Computed values

| Formula | Symmetry | Theory | Result |
|---|---|---|---|
| ZnTiN2 | I-42d | r2SCAN | B0 172 GPa |
| V2FeIr | Pmmm | r2SCAN | volume per atom 13.2 Å³/atom |